Q: What does DFT-LDA give for PtNiSi2 (space group #31)?
A: The lattice constant a is 3.486 Å, the lattice constant b is 5.318 Å, the lattice constant c is 5.724 Å, the density is 9.700 g/cm³, the mean distance to the nearest neighbour is 2.332 Å and the shortest distance from Si to its first shell of neighbours is 2.329 Å.

Q: What does PBE0@PBE give for TlCdLaMoO6 (space group F-43m)?
A: The calculated band gap is 4.18 eV.

Q: What does GFN1-xTB (tight binding) give for ordered Ge0.25Si0.75C (space group #156) (on the lattice of PbSi3C4)?
A: The lowest optical phonon at the zone centre (negative if imaginary) is 132.2 cm⁻¹.

Task: estimate the GGA-PBEsol result for MnZnTe2 (space group #164).
Answer: net magnetic moment 1.11 μB/atom

Task: estimate the GGA-PBE result for Nb3Mn2Si (space group Fd-3m).
Answer: net magnetic moment 0.11 μB/atom

Q: What does PET-OMat-S (machine-learned potential) give for In2Ga3As3P2 (space group #160)?
A: The formation energy is -0.29 eV/atom.

Task: estimate the r²SCAN result for ordered Ta0.5Nb0.5C (space group #123).
Answer: volume 11.2 Å³/atom

In the lab, SnSe2 (P-3m1) shows a = 3.81, c = 6.14 Å (single crystal) and a density of 6.01 g/cm³ (trigonal).
Task: estimate the PBE+D3(BJ) result for 1T-tin diselenide (space group #164).
Answer: lattice constant a 3.841 Å, lattice constant c 6.008 Å, density 5.984 g/cm³, mean distance to the nearest neighbour 2.731 Å, shortest distance from Se to its first shell of neighbours 2.731 Å and longest distance from Se to its first shell of neighbours 2.731 Å

Q: What does HSE give for a nanosheet of Ga2SeTe2 (on the lattice of Sb2SeTe2) (remark: doubtful: this k-mesh is coarse for a metal)?
A: The work function is 6.20 eV.

Q: What does r2SCAN+D3(BJ) give for antimonselite (antimony selenide) (-2.25% biaxial strain in the (100) plane)?
A: The energy relative to the unstrained cell is 6.822 meV/atom and the mean in-plane stress, positive in tension is -1.761 GPa.

Task: estimate the GFN1-xTB (tight binding) result for Al5GaP6 (space group #157).
Answer: elastic constant C44 29.73 GPa, Poisson's ratio (Hill average) 0.266, Vickers hardness (empirical estimate) 5.615 GPa, longitudinal speed of sound in a polycrystal 6.822 km/s, transverse speed of sound in a polycrystal 3.855 km/s and elastic Debye temperature 458.4 K

When GeBi4Te7 (P-3m1) is measured, the formation enthalpy is -231.7 kJ/mol (298 K, EMF).
Q: What does DFT-LDA give for GeBi4Te7 (space group #164) (remark: doubtful: it includes the strain energy of another functional's geometry)?
A: The formation energy is -0.17 eV/atom.